DFT results

HSE06 run on Cu2CdSiSTe2Se (Cm) finished: lowest zone-center optical phonon frequency (negative if imaginary) = 45.57 cm^-1
PET-OMAD-S (machine-learned potential) run on A15 V3Ir (Pm-3n), +2.4% biaxial strain in the (111) plane finished: lowest zone-center optical phonon frequency (negative if imaginary) = 122.5 cm^-1
r2SCAN+D3(BJ) run on SnZr2Se3S3 (P1) finished: lowest zone-center optical phonon frequency (negative if imaginary) = 48.81 cm^-1
PBEsol run on Rh2In3 (P-3m1), at 4 GPa finished: lowest zone-center optical phonon frequency (negative if imaginary) = 109.6 cm^-1
r2SCAN run on Sr2Ga2Al2TeS7 (Cm), -2.4% uniaxial strain along [100] finished: lowest zone-center optical phonon frequency (negative if imaginary) = 49.84 cm^-1, mean high-frequency relative permittivity = 4.814, directionally averaged long-wavelength refractive index = 2.194
HSE06 run on Zr2Co2Sn (Cmmm) (remark: doubtful: it relaxed to a cell whose proportions differ from the given one's by over 8%) finished: lowest zone-center optical phonon frequency (negative if imaginary) = 87.95 cm^-1
PBEsol run on L12 TiAl3, shear strain of +3% between the [110] and [001] directions finished: lowest zone-center optical phonon frequency (negative if imaginary) = 258.2 cm^-1
PBEsol run on quartz (SiO2) (P3221) finished: lowest zone-center optical phonon frequency (negative if imaginary) = 121.4 cm^-1, average lattice thermal conductivity at 300 K = 5.223 W m-1 K-1, lattice thermal conductivity perpendicular to the c axis at 300 K = 4.140 W m-1 K-1, c-axis lattice thermal conductivity at 300 K = 7.388 W m-1 K-1, average lattice thermal conductivity of the isotopically pure crystal at 300 K = 5.233 W m-1 K-1 [measured: thermal conductivity = 8.8 W/(m K) (quartz, 283 K), thermal conductivity = 0.0621 W/(cm K) (α-quartz, single crystal, in the basal plane, 300 K), thermal conductivity = 0.104 W/(cm K) (quartz, single crystal, along c, 300 K, recommended values, high purity)]
GFN1-xTB (tight binding) run on Ge3Si5 (R3m), +1.6% uniaxial strain along [0001], other dimensions held finished: lowest zone-center optical phonon frequency (negative if imaginary) = 53.04 cm^-1
HSE06 run on Ga2S2Te (Cc), uniaxial strain ε = -1.5% along [100] finished: lowest zone-center optical phonon frequency (negative if imaginary) = 55.94 cm^-1
r2SCAN run on LaYMo2N6 (Pm), +2.4% uniaxial strain along [001] finished: lowest zone-center optical phonon frequency (negative if imaginary) = 57.25 cm^-1, mean high-frequency relative permittivity = 7.265, directionally averaged long-wavelength refractive index = 2.695
LDA run on Rb2CaMgSb2 (P-4m2) finished: lowest zone-center optical phonon frequency (negative if imaginary) = 62.95 cm^-1
HSE06 run on ZnGa2Te4 (P-42m) finished: lowest zone-center optical phonon frequency (negative if imaginary) = 58.08 cm^-1
r2SCAN run on AuMgBi (R-3m) finished: lowest zone-center optical phonon frequency (negative if imaginary) = 34.36 cm^-1
PBEsol run on Rb2CaCdAs2 (P-4m2) finished: lowest zone-center optical phonon frequency (negative if imaginary) = 64.18 cm^-1
MACE-MPA-0 (machine-learned potential) run on AuInPd (R-3m) finished: lowest zone-center optical phonon frequency (negative if imaginary) = 29.24 cm^-1
MACE-MPA-0 (machine-learned potential) run on ordered Mg0.2Hg0.6Zn0.2Te (R3m), uniaxial strain ε = -1.2% along [11-20] finished: lowest zone-center optical phonon frequency (negative if imaginary) = 18.79 cm^-1
HSE06 run on MgHfAu2 (Fm-3m) finished: lowest zone-center optical phonon frequency (negative if imaginary) = 66.94 cm^-1
PET-OMat-S (machine-learned potential) run on KLa2NbO6 (C2/m), +1.5% biaxial strain in the (010) plane finished: lowest zone-center optical phonon frequency (negative if imaginary) = 84.16 cm^-1
PBEsol run on ordered Ge0.7Sn0.3 (Imm2) finished: lowest zone-center optical phonon frequency (negative if imaginary) = 43.69 cm^-1
HSE06 run on CoPt3O6 (Cmmm), at 8 GPa (remark: not the ground state) finished: lowest zone-center optical phonon frequency (negative if imaginary) = 119.0 cm^-1
PBEsol run on TaNi5 (P-62m), uniaxial strain ε = -3% along [0001] finished: lowest zone-center optical phonon frequency (negative if imaginary) = 152.6 cm^-1
HSE06 run on W4Nb3 (R-3m) finished: lowest zone-center optical phonon frequency (negative if imaginary) = 138.2 cm^-1
SevenNet-0 (machine-learned potential) run on Cu5Ge (R32), (0001) plane strained biaxially by +0.8% finished: lowest zone-center optical phonon frequency (negative if imaginary) = 79.34 cm^-1